Within DFT-PBEsol, monoclinic Gd<sub>2</sub>ZnO<sub>4</sub> in C2/m is found to have a highest spin magnetic moment among all atomic sites of 6.847 Bohr magnetons.
Within hybrid DFT (HSE06), orthorhombic Fe<sub>4</sub>Pd<sub>2</sub>Pt<sub>3</sub> in Fmm2 (remark: doubtful: the cells may differ in a second way, such as a distortion that only some of them made, so their differences needn't come from the stated change) is found to have a highest spin magnetic moment among all atomic sites of 3.545 Bohr magnetons.
Within r²SCAN+rVV10, orthorhombic CoC<sub>4</sub>N<sub>2</sub>H<sub>4</sub>Cl<sub>2</sub> in Cmmm is found to have a highest spin magnetic moment among all atomic sites of 2.594 Bohr magnetons.
triclinic ZnFePO<sub>5</sub> in P-1 was studied in DFT (r2SCAN), where its highest spin magnetic moment among all atomic sites equals 3.945 Bohr magnetons.